GaAs (F-43m), in shear on (111) along [1-10], other stresses relaxed
functional: r2SCAN meta-GGA
E_strain at shear strain γ = 1.4%: 0.5 meV per atom
E_strain at shear strain γ = 3.5%: 3.5 meV per atom
E_strain at shear strain γ = 7%: 13.6 meV per atom
E_strain at shear strain γ = 10.5%: 30.1 meV per atom
E_strain at shear strain γ = 14%: 52.4 meV per atom
E_strain at shear strain γ = 17.5%: 79.9 meV per atom

MgAl₂O₄ (No. 227), spinel structure, tensile strain along [100], other stress components free to relax
functional: r2SCAN meta-GGA
strain energy at 15% tensile strain: 107.1 meV per atom

Ga2O3 (R-3c), corundum-type structure, in shear on (0001) along [1-100], other stresses relaxed
functional: r2SCAN meta-GGA
E_strain at shear strain γ = 15.8%: 52.1 meV per atom
E_strain at shear strain γ = 17.5%: 61.8 meV per atom
E_strain at shear strain γ = 21%: 81.1 meV per atom
E_strain at shear strain γ = 24.5%: 100.4 meV per atom
E_strain at shear strain γ = 28%: 119.4 meV per atom

CdS (No. 216), sheared along [112̄] on (111), cell otherwise free to relax
functional: r2SCAN meta-GGA
E_strain at shear strain γ = 21%: 30.8 meV per atom
E_strain at shear strain γ = 24.5%: 39.9 meV per atom
E_strain at shear strain γ = 28%: 49.6 meV per atom
E_strain at shear strain γ = 31.5%: 60.1 meV per atom
E_strain at shear strain γ = 35%: 71.0 meV per atom
E_strain at shear strain γ = 38.5%: 82.4 meV per atom

RuSi (No. 221), sheared along [001] on (110), cell otherwise free to relax
functional: r2SCAN meta-GGA
E_strain at shear strain γ = 1.4%: 0.6 meV per atom
E_strain at shear strain γ = 3.5%: 3.6 meV per atom
E_strain at shear strain γ = 7%: 16.0 meV per atom
E_strain at shear strain γ = 10.5%: 37.6 meV per atom

Cu (No. 225), ordered alloy with Mo substituting for 1 of 16 Cu atoms, neutral Cu₁₅Mo cell with Im-3m symmetry, [110] tension, lateral contraction and shears free to relax
functional: r2SCAN meta-GGA
remark: run without spin, though a magnetic state lies lower at the highest stress
strain energy at 8.1% tensile strain: 19.5 meV per atom
strain energy at 8.8% tensile strain: 21.3 meV per atom
strain energy at 10% tensile strain: 24.6 meV per atom

CoSi (No. 198), B20 structure, tension along [111], transverse stresses relaxed
functional: r2SCAN meta-GGA
strain energy at 30% tensile strain: 459.4 meV per atom

Nb (Im-3m), in tension along [111], other stresses relaxed
functional: r2SCAN meta-GGA
strain energy at 25% tensile strain: 252.4 meV per atom
strain energy at 27.5% tensile strain: 310.5 meV per atom